DFT results

Pb<sub>3</sub>CdSSe<sub>3</sub> (#38) (Amm2 ordering) was studied in rMGGAC, where its median energy of the optical transitions equals 3.666 eV.

Within DFT-r2SCAN, ZnTlI<sub>3</sub> (#12) is found to have a median energy of the optical transitions of 5.797 eV.

Ti<sub>3</sub>Si<sub>4</sub>C<sub>7</sub> (#160) (at a pressure of 4.5 GPa) was studied in DFT-r2SCAN, where its median energy of the optical transitions equals 4.328 eV.

wurtz-stannite ZnCu<sub>2</sub>SiS<sub>4</sub> (ε_[001] = -0.75%, uniaxial) was studied in DFT-r2SCAN, where its median energy of the optical transitions equals 6.170 eV, its energy relative to the unstrained cell equals 0.499 meV/atom and its uniaxial stress, positive in tension equals -1.109 GPa.

Within AK13, tetragonal BaTiO3 (P4mm) (+3.6% shear strain between [100] and [001]) is found to have a median energy of the optical transitions of 6.459 eV.

LaBiAl2O6 (P-3m1) (on the lattice of LaYAl2O6) was studied in DFT-PBEsol, where its median energy of the optical transitions equals 7.905 eV.

NaHSe (#99) was studied in HSE06+BSE, where its median energy of the optical transitions equals 5.507 eV.

Within DFT-PBEsol, LaSeO (#64) (constrained to the LaSO lattice) is found to have a median energy of the optical transitions of 4.496 eV.